Computed values

Q: What does HSE06 on r2SCAN geometries give for an In atom (bonded to 5 O; 2.08 Å from the defect) at an O vacancy (charge +2; the missing O was bonded to 2 In and 1 Zn; nearest metals Zn at 2.0 Å, In at 2.1 Å, In at 2.3 Å, Zn at 2.7 Å and Zn at 3.1 Å) in amorphous InGaZnO₄ (remark: such values missed their lab check, which had only other elements; a learned potential made the glass; the sign means little, as η is near 1)?
A: The quadrupole coupling C_Q of ¹¹⁵In is 190 MHz.

Q: What does HSE06 on r2SCAN geometries give for an In atom (with a share of the trapped electrons; neighbours O at 2.14, 2.20, 2.26, 2.26 and 2.40 Å; nearest metal Zn at 2.85 Å; 2.25 Å from the defect) at an O vacancy (charge 0; the missing O was bonded to 2 In, 1 Ga and 1 Zn; nearest metals Zn at 1.4 Å, In at 2.3 Å, In at 2.4 Å, Ga at 2.4 Å and Zn at 3.5 Å) in a-In–Ga–Zn–O with cation ratio In:Ga:Zn = 2:1:1 (remark: such values missed their lab check, which had only other elements; a learned potential made the glass; it may ionize in a larger cell)?
A: The quadrupole coupling C_Q of ¹¹⁵In is -252 MHz and the field-gradient asymmetry η is 0.61.

Task: estimate the DFT (r2SCAN) result for an In atom (bonded to 5 O; 3.81 Å from the defect) at interstitial H (charge +1; as a hydroxyl; nearest metals Zn at 2.5 Å, In at 2.6 Å, Zn at 2.6 Å, Zn at 2.6 Å and Zn at 2.6 Å) in a-In-Zn-O (cation ratio In:Zn = 1:3) (remark: such values missed their lab check, which had only other elements; a learned potential made the glass).
Answer: quadrupole coupling C_Q of ¹¹⁵In 123 MHz and field-gradient asymmetry η 0.78

Q: What does LAK on r2SCAN geometries give for an In atom (bonded to 5 O; 3.77 Å from the defect) at interstitial H (charge -1; as H on metal; nearest metals In at 2.1 Å, In at 2.2 Å, In at 2.2 Å, In at 2.9 Å and Zn at 2.9 Å) in a-In–Ga–Zn–O with cation ratio In:Ga:Zn = 5:1:6 (remark: such values missed their lab check, which had only other elements; a learned potential made the glass; usually not the lowest form at this charge)?
A: The quadrupole coupling C_Q of ¹¹⁵In is 185 MHz.

Q: What does LAK on r2SCAN geometries give for an In atom (bonded to 5 O and 1 H; to 5 O without the defect; 2.22 Å from the defect) at an O vacancy holding two H (charge +2; as one H on metal and a hydroxyl; the missing O was bonded to 4 In; nearest metals In at 2.0 Å, In at 2.2 Å, In at 2.3 Å, In at 2.5 Å and Ga at 3.5 Å) in a-In–Ga–Zn–O with cation ratio In:Ga:Zn = 3:1:2 (remark: such values missed their lab check, which had only other elements; a learned potential made the glass; includes a lasting rearrangement of the glass)?
A: The quadrupole coupling C_Q of ¹¹⁵In is 215 MHz.

Q: What does LAK on r2SCAN geometries give for an In atom (bonded to 6 O at 2.13 to 2.36 Å) in a-In-Zn-O (cation ratio In:Zn = 2:1) (quenched structure 2, no defects) (remark: such values missed their lab check, which had only other elements; a learned potential made the glass)?
A: The quadrupole coupling C_Q of ¹¹⁵In is -207 MHz.

Q: What does r2SCAN with semicore states give for an In atom (bonded to 6 O at 2.15 to 2.31 Å) in amorphous In-Ga oxide (In:Ga = 3:1) (defect-free, quenched sample 4) (remark: such values missed their lab check, which had only other elements; a learned potential made the glass)?
A: The quadrupole coupling C_Q of ¹¹⁵In is 157 MHz.

Task: estimate the r2SCAN with semicore states result for an In atom (bonded to 6 O at 2.08 to 2.27 Å) in amorphous In-Zn oxide (In:Zn = 1:1) (defect-free, quenched sample 2) (remark: such values missed their lab check, which had only other elements; a learned potential made the glass).
Answer: quadrupole coupling C_Q of ¹¹⁵In 135 MHz

Task: estimate the LAK on r2SCAN geometries result for an In atom (bonded to 5 O; 3.88 Å from the defect) at an O vacancy (charge +2; the missing O was bonded to 4 In; nearest metals In at 2.1 Å, In at 2.2 Å, In at 2.9 Å, In at 3.0 Å and In at 3.9 Å) in amorphous In₂O₃ (remark: such values missed their lab check, which had only other elements; a learned potential made the glass).
Answer: quadrupole coupling C_Q of ¹¹⁵In -250 MHz

Task: estimate the LAK on r2SCAN geometries result for an In atom (bonded to 6 O at 2.10 to 2.29 Å) in amorphous In-Ga-Zn oxide (In:Ga:Zn = 4:2:3) (defect-free, quenched sample 1) (remark: such values missed their lab check, which had only other elements; a learned potential made the glass).
Answer: quadrupole coupling C_Q of ¹¹⁵In -104 MHz

Task: estimate the DFT (r2SCAN) result for an In atom (with a share of the trapped electrons; neighbours O at 2.12, 2.14, 2.15 and 2.21 Å; nearest metal In at 2.90 Å; 1.83 Å from the defect) at an O vacancy (charge 0; the missing O was bonded to 2 In and 1 Ga; nearest metals In at 1.7 Å, In at 1.8 Å, Ga at 2.2 Å, In at 3.6 Å and Zn at 3.8 Å) in a-In–Ga–Zn–O with cation ratio In:Ga:Zn = 10:1:1 (remark: such values missed their lab check, which had only other elements; a learned potential made the glass; it may ionize in a larger cell).
Answer: quadrupole coupling C_Q of ¹¹⁵In 162 MHz and field-gradient asymmetry η 0.60

Q: What does HSE06 on r2SCAN geometries give for an In atom (bonded to 5 O; 3.38 Å from the defect) at interstitial H (charge -1; as H on metal; nearest metals In at 1.8 Å, Zn at 1.8 Å, In at 3.0 Å, Zn at 3.1 Å and Zn at 3.2 Å) in a-In–Ga–Zn–O with cation ratio In:Ga:Zn = 2:1:2 (remark: such values missed their lab check, which had only other elements; a learned potential made the glass; usually not the lowest form at this charge)?
A: The quadrupole coupling C_Q of ¹¹⁵In is -188 MHz.

Q: What does r2SCAN with semicore states give for an In atom (bonded to 6 O at 2.09 to 2.35 Å) in a-In–Ga–Zn–O with cation ratio In:Ga:Zn = 4:1:1 (quenched structure 3, no defects) (remark: such values missed their lab check, which had only other elements; a learned potential made the glass)?
A: The quadrupole coupling C_Q of ¹¹⁵In is -271 MHz.

Task: estimate the LAK on r2SCAN geometries result for an In atom (bonded to 5 O; to 6 O without the defect; 2.32 Å from the defect) at an O vacancy holding one H (charge +1; as H on metal; the missing O was bonded to 1 In and 3 Zn; nearest metals Zn at 1.6 Å, Zn at 2.3 Å, In at 2.3 Å, Zn at 2.9 Å and Zn at 3.6 Å) in a-In-Zn-O (cation ratio In:Zn = 1:2) (remark: such values missed their lab check, which had only other elements; a learned potential made the glass; includes a lasting rearrangement of the glass; the sign means little, as η is near 1).
Answer: quadrupole coupling C_Q of ¹¹⁵In 281 MHz

Task: estimate the DFT (r2SCAN) result for an In atom (bonded to 6 O at 2.08 to 2.61 Å) in a-In–Ga–Zn–O with cation ratio In:Ga:Zn = 2:2:1 (quenched structure 8, no defects) (remark: such values missed their lab check, which had only other elements; a learned potential made the glass).
Answer: quadrupole coupling C_Q of ¹¹⁵In -204 MHz and field-gradient asymmetry η 0.89

Task: estimate the DFT (r2SCAN) result for an In atom (bonded to 6 O at 2.00 to 2.57 Å) in amorphous In-Ga oxide (In:Ga = 1:5) (defect-free, quenched sample 2) (remark: such values missed their lab check, which had only other elements; a learned potential made the glass).
Answer: quadrupole coupling C_Q of ¹¹⁵In -429 MHz and field-gradient asymmetry η 0.26

Q: What does HSE06 on r2SCAN geometries give for an In atom (bonded to 6 O at 2.05 to 2.50 Å) in a-In–Ga–Zn–O with cation ratio In:Ga:Zn = 2:3:1 (quenched structure 1, no defects) (remark: such values missed their lab check, which had only other elements; a learned potential made the glass)?
A: The quadrupole coupling C_Q of ¹¹⁵In is 351 MHz.

Task: estimate the LAK on r2SCAN geometries result for an In atom (bonded to 6 O at 2.11 to 2.28 Å) in a-In-Ga-O (cation ratio In:Ga = 1:1) (quenched structure 1, no defects) (remark: such values missed their lab check, which had only other elements; a learned potential made the glass).
Answer: quadrupole coupling C_Q of ¹¹⁵In 154 MHz

Q: What does HSE06 on r2SCAN geometries give for an In atom (neighbours O at 2.12, 2.30, 2.30, 2.35 and 2.35 Å; H at 1.74 Å; nearest metal In at 3.01 Å; 1.74 Å from the defect) at interstitial H (charge -1; as H on metal; nearest metals In at 1.7 Å, In at 2.1 Å, In at 3.1 Å, In at 3.5 Å and Ga at 4.0 Å) in a-In–Ga–Zn–O with cation ratio In:Ga:Zn = 3:1:1 (remark: such values missed their lab check, which had only other elements; a learned potential made the glass; usually not the lowest form at this charge; includes a lasting rearrangement of the glass)?
A: The quadrupole coupling C_Q of ¹¹⁵In is -452 MHz and the field-gradient asymmetry η is 0.29.

Q: What does LAK on r2SCAN geometries give for an In atom (bonded to 5 O at 2.03 to 2.43 Å) in a-In-Zn-O (cation ratio In:Zn = 5:1) (quenched structure 1, no defects) (remark: such values missed their lab check, which had only other elements; a learned potential made the glass)?
A: The quadrupole coupling C_Q of ¹¹⁵In is 233 MHz.

Q: What does LAK on r2SCAN geometries give for an In atom (bonded to 6 O; to 5 O without the defect; 2.44 Å from the defect) at an O vacancy (charge 0; the missing O was bonded to 3 In and 1 Ga; nearest metals In at 1.3 Å, Ga at 2.0 Å, In at 2.4 Å, In at 2.5 Å and Zn at 3.1 Å) in a-In–Ga–Zn–O with cation ratio In:Ga:Zn = 1:2:1 (remark: such values missed their lab check, which had only other elements; a learned potential made the glass)?
A: The quadrupole coupling C_Q of ¹¹⁵In is 237 MHz.

Task: estimate the HSE06 on r2SCAN geometries result for an In atom (with a share of the trapped electrons; neighbours O at 2.09, 2.12 and 2.28 Å; nearest metal Zn at 2.53 Å; 2.9 Å from the defect) at interstitial H (charge -1; as a hydroxyl; nearest metals Zn at 2.6 Å, Zn at 2.6 Å, Ga at 2.6 Å, Ga at 2.6 Å and In at 2.9 Å) in amorphous In-Ga-Zn oxide (In:Ga:Zn = 1:1:2) (remark: such values missed their lab check, which had only other elements; a learned potential made the glass; metals trap two of the electrons, and in HSE06 such forms are almost never as stable as charge +1; includes a lasting rearrangement of the glass).
Answer: quadrupole coupling C_Q of ¹¹⁵In -418 MHz and field-gradient asymmetry η 0.83